DFT results

crystal, symmetry, system, functional, remark, result
Na4Br2IClF4, Amm2, -, PBEsol, -, lowest zone-center optical phonon frequency (negative if imaginary) 34.44 cm-1; ε∞ (isotropic average) 2.778; long-wavelength refractive index n∞ averaged over polarisation directions 1.667
tetragonal Mn2Pt3 intermetallic, "I4/mmm, tetragonal", -, OFR2, not the ground state, calculated energy band gap 0.00 eV
tetragonal CdPbSb2 (cadmium lead antimonide), "I-42d, tetragonal", -, PBEsol, -, average DOS within approximately ±0.2 eV of the Fermi level 0.129 states/eV per atom; GH 14.10 GPa; Young's modulus (Voigt–Reuss–Hill average) 37.77 GPa; elastic stiffness coefficient c11 51.03 GPa; elastic stiffness coefficient c12 33.45 GPa; elastic stiffness coefficient c13 32.98 GPa
tetragonal Mn2AlSi (manganese aluminum silicide), "P4/mmm, tetragonal", -, PET-OMat-S (machine-learned potential), -, lowest zone-center optical phonon frequency (negative if imaginary) 188.8 cm-1
cubic MgHfNi2 intermetallic, "Fm-3m, cubic", -, HSE06, -, mean atomic volume 14.8 Å^3/atom
CH4, C2/c, at 8 GPa, PBEsol+D3, -, calculated Eg^dir 8.274 eV
AgAlO2, P63/mmc, +2% uniaxial strain along [0001], PBEsol+D3(BJ), -, elastic strain energy 6.369 meV per atom; axial stress under uniaxial loading (tensile positive) 9.397 GPa
Y4GaSi3, Cm, -, MACE-MPA-0 (machine-learned potential), -, K0 75 GPa
rhombohedral MgLa2HfO6 (magnesium lanthanum hafnium oxide), "R-3, rhombohedral", -, HSE06+BSE, doubtful, binding energy of the lowest zero-momentum exciton 0.675 eV; first bright exciton energy EX 5.734 eV; n at 589 nm including e–h interaction 2.128
orthorhombic K2PdO2 (potassium palladium oxide), "Immm, orthorhombic", -, PBEsol, -, lowest zone-center optical phonon frequency (negative if imaginary) 99.49 cm-1
monoclinic CuAlGaS3Br, "Cm, monoclinic", -, PBEsol, -, ΔHf -0.82 eV per atom
rhombohedral Bi4Se3 (bismuth selenide), "R-3m, rhombohedral", -, GFN1-xTB (tight binding), -, mean atomic volume 27.7 Å^3/atom
monoclinic SiGe3O8, "C2, monoclinic", -, PBEsol, -, S-wave velocity of the polycrystalline material 2.731 km s⁻¹; θD from elastic constants 359.7 K
TiLi, P4/nmm, -, PBEsol, -, mean atomic volume 18.0 Å^3/atom
orthorhombic ZrNb2CN2, "Imm2, orthorhombic", -, r²SCAN+rVV10, -, mean atomic volume 11.4 Å^3/atom
MnPbAl2, I4/mmm, -, PET-OMat-S (machine-learned potential), -, elastic stiffness coefficient c11 83.12 GPa; elastic stiffness coefficient c12 71.41 GPa; elastic stiffness coefficient c13 31.25 GPa; elastic stiffness coefficient c33 87.58 GPa; elastic stiffness coefficient c44 -12.25 GPa